formula & method & 3D migration barrier of interstitial H (HSE06) [eV] \\
\hline
trirutile MgTa2O6 & a search for hops corrected in HSE06 (with a learned potential, which alone relaxed some or all structures) & 0.969 \\